First-principles data

Task: estimate the v2-sregTM result for Ni₄Pd₃Ge₄ (Imm2, No. 44).
Answer: DOS within ~0.4 eV of EF 0.423 states/eV per atom

Q: What does MS-B86bl give for NbBC (P-6m2)?
A: The DOS within ~0.4 eV of EF is 0.354 states/eV per atom.

Task: estimate the r2SCAN result for ZnTiIn₂N (P4/mmm, No. 123).
Answer: DOS within ~0.4 eV of EF 0.676 states/eV per atom

Q: What does LDA give for As_Al in full-Heusler AlFeCo₂ (1 of 8 replaced)?
A: The DOS within ~0.4 eV of EF is 0.816 states/eV per atom, the spin polarization ratio near the Fermi energy is -45.92 %, the total spin magnetic moment of the cell is 39.68 Bohr magnetons and the largest single-site spin moment (m_max) is 2.610 Bohr magnetons.

Task: estimate the HSE06 result for a neutral Ni-on-Pt antisite in WPtNi2 (I-4m2) (36-atom cell).
Answer: DOS within ~0.4 eV of EF 0.462 states/eV per atom

Q: What does TM give for V_Er⁰ in Fe₂ErSi₂ (I4/mmm, No. 139) (supercell of 25 atoms)?
A: The DOS within ~0.4 eV of EF is 1.237 states/eV per atom, the spin polarization ratio near the Fermi energy is -62.48 %, the total spin magnetic moment of the cell is 18.54 Bohr magnetons and the largest single-site spin moment (m_max) is 2.808 Bohr magnetons.

Q: What does OFR2 give for GaAuSc (P6̄2m, No. 189)?
A: The DOS within ~0.4 eV of EF is 0.318 states/eV per atom.

Q: What does LDA give for In_Al in Al₃Au₇ (P6₃mc, No. 186) (1 of 12 replaced)?
A: The DOS within ~0.4 eV of EF is 0.281 states/eV per atom.

Task: estimate the TM result for BiCoLa₃ (I4/mcm, No. 140).
Answer: DOS within ~0.4 eV of EF 0.719 states/eV per atom

Q: What does r²SCAN+SOC give for La2GaTe (Cmcm)?
A: The DOS within ~0.4 eV of EF is 0.704 states/eV per atom.

Task: estimate the PBEsol result for Pt_Ni in NiPdFeMn (P3m1, No. 156) (25% Pt-doped) (remark: doubtful).
Answer: DOS within ~0.4 eV of EF 1.131 states/eV per atom, spin polarization ratio near the Fermi energy 1.03 %, total spin magnetic moment of the cell 0.792 Bohr magnetons and largest single-site spin moment (m_max) 1.721 Bohr magnetons

Task: estimate the PBEsol result for CoMoTiHf (F4̄3m, No. 216).
Answer: DOS within ~0.4 eV of EF 0.928 states/eV per atom

Q: What does PBEsol give for O_N (next to 3 Nb and 3 V) in VNbHf₂N₄ (P3m1, No. 156) (1 of 16 replaced)?
A: The DOS within ~0.4 eV of EF is 0.409 states/eV per atom.

Q: What does LDA+SOC give for GaCuGe (F4̄3m, No. 216) (remark: doubtful)?
A: The DOS within ~0.4 eV of EF is 0.340 states/eV per atom.

Q: What does PBEsol give for VMoSi4 (Cmme)?
A: The DOS within ~0.4 eV of EF is 0.316 states/eV per atom, the Young's modulus E in the Hill approximation is 374.1 GPa and the highest zone-center phonon frequency of the computed cell is 425.2 cm^-1.

Q: What does optB86b-vdW give for Bi substituting for Ta (next to 3 Se and 3 Te) in TaWSe3Te (P3m1) (1 in 8) (remark: doubtful: the cells may differ in a second way, such as a distortion that only some of them made, so their differences needn't come from the stated change)?
A: The DOS within ~0.4 eV of EF is 0.355 states/eV per atom.

Q: What does r2SCAN give for Zr substituting for Ti (site 2 of 3) in Ti3VO6 (Pm) (1 in 9) (remark: doubtful)?
A: The DOS within ~0.4 eV of EF is 0.272 states/eV per atom, the spin polarization ratio near the Fermi energy is -30.10 %, the total spin magnetic moment of the cell is 4.996 Bohr magnetons and the largest single-site spin moment (m_max) is 2.054 Bohr magnetons.

Q: What does PBEsol give for V_N⁰ in anti-rutile dititanium nitride (supercell of 24 atoms)?
A: The DOS within ~0.4 eV of EF is 0.614 states/eV per atom.

Q: What does PBEsol give for V_Ni⁰ in AlNiRuMn (F4̄3m, No. 216) (supercell of 32 atoms)?
A: The DOS within ~0.4 eV of EF is 0.798 states/eV per atom, the spin polarization ratio near the Fermi energy is 50.71 %, the total spin magnetic moment of the cell is 27.82 Bohr magnetons and the largest single-site spin moment (m_max) is 3.010 Bohr magnetons.

Task: estimate the LDA result for Au_In in In₂ZnAg₉ (P4/mmm, No. 123) (1 of 4 replaced).
Answer: DOS within ~0.4 eV of EF 0.285 states/eV per atom

Task: estimate the r2SCAN result for Co₄LaB (P6/mmm, No. 191).
Answer: DOS within ~0.4 eV of EF 0.889 states/eV per atom, spin polarization ratio near the Fermi energy -59.06 % and largest single-site spin moment (m_max) 1.965 Bohr magnetons

Q: What does HSE06 give for Sn₃Nb₁₀Ta₂As (Pmmm, No. 47)?
A: The DOS within ~0.4 eV of EF is 0.750 states/eV per atom.

Task: estimate the PBEsol result for IrMn₂Hf₃ (P4/mmm, No. 123).
Answer: DOS within ~0.4 eV of EF 0.806 states/eV per atom, spin polarization ratio near the Fermi energy -24.53 % and largest single-site spin moment (m_max) 0.375 Bohr magnetons

Task: estimate the LDA result for a neutral Mg vacancy (6-fold site) in Mg5PdZn2 (Fmmm) (32-atom cell).
Answer: DOS within ~0.4 eV of EF 0.341 states/eV per atom